DFT results

formula & space group & system & method & remark & substitution energy [eV] \\
\hline
Hf$_{4}$C$_{2}$SbTe & P$\bar{6}$m2, No. 187 & Si$_{C}$, 1/8 substitution & HSE & - & 1.70 \\
BiK$_{2}$Rb & P$\bar{6}$m2, No. 187 & Ba$_{K}$ (next to 3 Bi and 6 K), 1/12 substitution & HSE & doubtful: it includes the strain energy of another functional's geometry & -0.35 \\
4H-ZnS & - & Sn$_{Zn}$ (site 2 of 2), 1/16 substitution & LDA & doubtful: it includes the strain energy of another functional's geometry & 2.44 \\
Nb$_{3}$S$_{4}$ & P6$_{3}$/m, No. 176 & Sn$_{Nb}$, 1/12 substitution & HSE & - & 3.94 \\
AlBiO$_{3}$ & P4mm, No. 99 & Hg$_{Al}$, 1/8 substitution & SevenNet-l3i5 (machine-learned potential) & - & 8.32 \\
BiIn$_{2}$SbTe$_{4}$ & P2/m, No. 10 & I$_{Te}$ (next to 2 Bi, 3 In and 1 Sb), 1/16 substitution & r²SCAN+D3(BJ) & doubtful: it includes the strain energy of another functional's geometry & 0.12 \\
Y$_{5}$S$_{7}$ & C2/m, No. 12 & Se$_{S}$ (site 2 of 4), 1/21 substitution & rev-vdW-DF2 & doubtful: it includes the strain energy of another functional's geometry & 0.75 \\
CuAu-ordered CuAlSe2 & P-4m2 & Ni substituting for Cu, 1 in 8 & r²SCAN+rVV10 & - & 0.53 \\
M-type LuTaO4 & C2/c & Cr substituting for Lu, 1 in 4 & MS-B86bl & doubtful: it includes the strain energy of another functional's geometry & 5.42 \\
Y5Si3 & P63/mcm & Au substituting for Si, 1 in 12 & MS1 & doubtful: it includes the strain energy of another functional's geometry & 0.20 \\
In$_{2}$ZnSSe$_{3}$ & P1, No. 1 & Br$_{Se}$ (site 2 of 3), 1/15 substitution & GGA-PBEsol & - & 0.67 \\
CdI2-type NiO$_{2}$ & - & In$_{Ni}$, 1/9 substitution & LDA & doubtful: it includes the strain energy of another functional's geometry & 0.78 \\
ZnHg$_{3}$Cd$_{2}$S$_{6}$ & P3m1, No. 156 & As$_{S}$ (site 5 of 6), 1/24 substitution & LDA & doubtful: it includes the strain energy of another functional's geometry & 2.04 \\
NiRu$_{3}$Sc$_{2}$ & R$\bar{3}$m, No. 166 & Hf$_{Sc}$, 1/8 substitution & vdW-DF-cx & doubtful: it includes the strain energy of another functional's geometry & 0.09 \\
anti-K2NiF4-type Bi$_{2}$Ca$_{4}$O & - & S$_{O}$, 1/5 substitution & r²SCAN & doubtful & 2.19 \\
Cu7Si & Fm-3m & Ga substituting for Si, 1 in 4 & HSE & - & -0.25 \\